Calculated properties

| Formula | Space group | System | Theory | Remark | Result |
|---|---|---|---|---|---|
| monoclinic HfO2 (-111) surface after fluorination (18.3 × 10¹⁴ F atoms/cm²) | - | surface Hf atom (bonded to 3 O and 4 F, and to F of the adsorbate; 2.0 Å below the adsorbate-free surface's top heavy atom) beside reacted SF4 (split into F3S (with no bond to the surface) and F (on Hf)), coverage 0.76 per nm² | r2SCAN on r2SCAN+rVV10 geometries | the surface is metastable, as it has a lower form; other products may be lower | Bader charge of Hf (ground state) 2.75 e; Bader charge of Hf (with the core hole, counting its charge) 2.94 e |
| Hf substituted at the Ta position in non-crystalline Ta39Al14N47 | - | mean over sites | r2SCAN meta-GGA | a learned potential made the glass | Bader charge of Hf 1.85 e; Bader volume of Hf 12.7 Å³; magnetic moment of Hf 0 μB; distance from Hf to its nearest atom 2.15 Å |
| Hf substituted at the Ta position in non-crystalline TaC | - | mean over sites | r2SCAN meta-GGA | a learned potential made the glass | Bader charge of Hf 1.75 e; Bader volume of Hf 12.8 Å³; magnetic moment of Hf 0 μB; distance from Hf to its nearest atom 2.24 Å |
| hexagonal La2O3 | P-3m1 | Ge on La's site next to Hf on La's site, charge +2, atom: Hf with 6 O at 2.09 to 2.17 Å, part of the defect | r2SCAN meta-GGA | - | Bader charge of Hf (ground state) 2.61 e |